Computed values

crystal, symmetry, functional, result
Zr₃Au₂Al, "Fd3̄m, no. 227", r2SCAN meta-GGA, unscreened intraband plasma energy 1.85 eV; plasmonic quality factor −ε_1/ε_2 at 633 nm 0.26; solar absorptance of an opaque sample 42 %; VLT (10 nm film) 28 %; mean imaginary dielectric constant ε₂ due to interband transitions at wavelengths of 800 to 2500 nm 44
La₂SbTe, "R3̄m, no. 166", r²SCAN+rVV10, unscreened intraband plasma energy 4.00 eV; lowest volume plasmon energy E_p 1.23 eV; transparency window width above the plasmon energy 0.28 eV; solar absorptance of an opaque sample 62 %; VLT (10 nm film) 50 %; hyperbolic spectral bandwidth Δ(ħω) 0.00 eV
NbRu₂Cu, "P4/mmm, no. 123", r2SCAN meta-GGA, unscreened intraband plasma energy 5.52 eV; minimum unscreened plasma energy over polarizations 4.84 eV; lowest volume plasmon energy E_p 22.90 eV; solar absorptance of an opaque sample 35 %; VLT (10 nm film) 8 %; hyperbolic spectral bandwidth Δ(ħω) 0.00 eV
Sc₄NiCu₂Al, "R3̄m, no. 166", r2SCAN meta-GGA, unscreened intraband plasma energy 4.28 eV; minimum unscreened plasma energy over polarizations 3.85 eV; lowest volume plasmon energy E_p 13.53 eV; solar absorptance of an opaque sample 44 %; VLT (10 nm film) 35 %; hyperbolic spectral bandwidth Δ(ħω) 0.00 eV
Sn₆As₂Te₃Se, "C2/m, no. 12", r²SCAN+rVV10, unscreened intraband plasma energy 4.19 eV; minimum unscreened plasma energy over polarizations 3.92 eV; lowest volume plasmon energy E_p 15.37 eV; plasmonic quality factor −ε_1/ε_2 at 633 nm 0.44; solar absorptance of an opaque sample 32 %; VLT (10 nm film) 11 %
ZrNi₂, "Cmcm, no. 63", r2SCAN meta-GGA, unscreened intraband plasma energy 3.78 eV; minimum unscreened plasma energy over polarizations 2.97 eV; lowest volume plasmon energy E_p 15.89 eV; plasmonic quality factor −ε_1/ε_2 at 633 nm 0.17; solar absorptance of an opaque sample 36 %; VLT (10 nm film) 19 %
CuZn₂GeSe₄, "I4̄2m, no. 121", r2SCAN meta-GGA, unscreened intraband plasma energy 2.04 eV; minimum unscreened plasma energy over polarizations 1.07 eV; lowest volume plasmon energy E_p 0.70 eV; interband absorption onset energy 0.89 eV; transparency window width above the plasmon energy 0.19 eV; solar absorptance of an opaque sample 73 %
Ba₂Pd₇, "R3̄m, no. 166", r2SCAN meta-GGA, unscreened intraband plasma energy 2.57 eV; minimum unscreened plasma energy over polarizations 2.27 eV; lowest volume plasmon energy E_p 8.49 eV; plasmonic quality factor −ε_1/ε_2 at 633 nm 0.01; solar absorptance of an opaque sample 45 %; VLT (10 nm film) 25 %
MgZrSb₂, "P3̄m1, no. 164", r²SCAN+rVV10, unscreened intraband plasma energy 3.34 eV; minimum unscreened plasma energy over polarizations 2.39 eV; lowest volume plasmon energy E_p 15.62 eV; solar absorptance of an opaque sample 52 %; VLT (10 nm film) 41 %; hyperbolic spectral bandwidth Δ(ħω) 0.00 eV
Y2IrGe, P21/m, r2SCAN meta-GGA, unscreened intraband plasma energy 2.88 eV; minimum unscreened plasma energy over polarizations 2.17 eV; lowest volume plasmon energy E_p 14.95 eV; plasmonic quality factor −ε_1/ε_2 at 633 nm 0.05; solar absorptance of an opaque sample 45 %; VLT (10 nm film) 31 %
Mg₈In₃, "C2/m, no. 12", r2SCAN meta-GGA, unscreened intraband plasma energy 6.88 eV; minimum unscreened plasma energy over polarizations 6.50 eV; lowest volume plasmon energy E_p 11.34 eV; plasmonic quality factor −ε_1/ε_2 at 633 nm 1.8; solar absorptance of an opaque sample 14 %; VLT (10 nm film) 17 %
Ca₂Pt₄CuGe₃, "P4̄m2, no. 115", r2SCAN meta-GGA, unscreened intraband plasma energy 4.42 eV; minimum unscreened plasma energy over polarizations 3.39 eV; lowest volume plasmon energy E_p 14.39 eV; plasmonic quality factor −ε_1/ε_2 at 633 nm 0.55; solar absorptance of an opaque sample 39 %; VLT (10 nm film) 35 %
Y₂InAl₂, "P4/mbm, no. 127", r2SCAN meta-GGA, unscreened intraband plasma energy 3.35 eV; lowest volume plasmon energy E_p 13.22 eV; solar absorptance of an opaque sample 44 %; VLT (10 nm film) 22 %; hyperbolic spectral bandwidth Δ(ħω) 0.00 eV; mean imaginary dielectric constant ε₂ due to interband transitions at wavelengths of 800 to 2500 nm 32
V₄WRu₃, "Pmmm, no. 47", r2SCAN meta-GGA, unscreened intraband plasma energy 4.69 eV; minimum unscreened plasma energy over polarizations 4.07 eV; lowest volume plasmon energy E_p 11.46 eV; solar absorptance of an opaque sample 36 %; VLT (10 nm film) 11 %; hyperbolic spectral bandwidth Δ(ħω) 0.00 eV
Zr₆CBi, "R3̄, no. 148", r2SCAN meta-GGA, unscreened intraband plasma energy 2.26 eV; minimum unscreened plasma energy over polarizations 2.15 eV; lowest volume plasmon energy E_p 16.32 eV; solar absorptance of an opaque sample 45 %; VLT (10 nm film) 21 %; hyperbolic spectral bandwidth Δ(ħω) 0.00 eV
BaNiSn₂, "Cmmm, no. 65", r2SCAN meta-GGA, unscreened intraband plasma energy 4.03 eV; minimum unscreened plasma energy over polarizations 1.85 eV; lowest volume plasmon energy E_p 11.58 eV; plasmonic quality factor −ε_1/ε_2 at 633 nm 0.07; solar absorptance of an opaque sample 48 %; VLT (10 nm film) 37 %
ScTi₂Ir₉, "P4/mmm, no. 123", r2SCAN meta-GGA, unscreened intraband plasma energy 5.62 eV; minimum unscreened plasma energy over polarizations 5.17 eV; solar absorptance of an opaque sample 36 %; VLT (10 nm film) 11 %; hyperbolic spectral bandwidth Δ(ħω) 0.00 eV; mean imaginary dielectric constant ε₂ due to interband transitions at wavelengths of 800 to 2500 nm 41
Sr₂IrCuN, "P4/mmm, no. 123", r2SCAN meta-GGA, unscreened intraband plasma energy 4.68 eV; minimum unscreened plasma energy over polarizations 3.20 eV; lowest volume plasmon energy E_p 11.55 eV; plasmonic quality factor −ε_1/ε_2 at 633 nm 0.39; solar absorptance of an opaque sample 47 %; VLT (10 nm film) 39 %
WPd₆Au, "P4/mmm, no. 123", r2SCAN meta-GGA, unscreened intraband plasma energy 3.35 eV; minimum unscreened plasma energy over polarizations 1.89 eV; lowest volume plasmon energy E_p 21.88 eV; plasmonic quality factor −ε_1/ε_2 at 633 nm 0.27; solar absorptance of an opaque sample 33 %; VLT (10 nm film) 12 %
CrNi₂Cu, "P4/mmm, no. 123", r2SCAN meta-GGA, unscreened intraband plasma energy 3.19 eV; minimum unscreened plasma energy over polarizations 2.86 eV; lowest volume plasmon energy E_p 11.98 eV; plasmonic quality factor −ε_1/ε_2 at 633 nm 0.42; solar absorptance of an opaque sample 32 %; VLT (10 nm film) 16 %
HfTiMnIn, "P4mm, no. 99", r2SCAN meta-GGA, unscreened intraband plasma energy 3.67 eV; minimum unscreened plasma energy over polarizations 1.55 eV; lowest volume plasmon energy E_p 14.59 eV; solar absorptance of an opaque sample 45 %; VLT (10 nm film) 23 %; hyperbolic spectral bandwidth Δ(ħω) 0.17 eV
Sr₃Pt₇Al₂, "R3̄m, no. 166", r2SCAN meta-GGA, unscreened intraband plasma energy 3.33 eV; minimum unscreened plasma energy over polarizations 2.93 eV; lowest volume plasmon energy E_p 21.48 eV; plasmonic quality factor −ε_1/ε_2 at 633 nm 0.26; solar absorptance of an opaque sample 38 %; VLT (10 nm film) 25 %
Ca₃Ni₂Sn₃, "C2/m, no. 12", r2SCAN meta-GGA, unscreened intraband plasma energy 3.72 eV; minimum unscreened plasma energy over polarizations 2.86 eV; lowest volume plasmon energy E_p 12.96 eV; plasmonic quality factor −ε_1/ε_2 at 633 nm 0.30; solar absorptance of an opaque sample 42 %; VLT (10 nm film) 38 %
Y₆As₂P₃Te, "C2/m, no. 12", r2SCAN meta-GGA, unscreened intraband plasma energy 3.21 eV; minimum unscreened plasma energy over polarizations 3.00 eV; lowest volume plasmon energy E_p 0.98 eV; interband absorption onset energy 1.35 eV; transparency window width above the plasmon energy 0.37 eV; solar absorptance of an opaque sample 65 %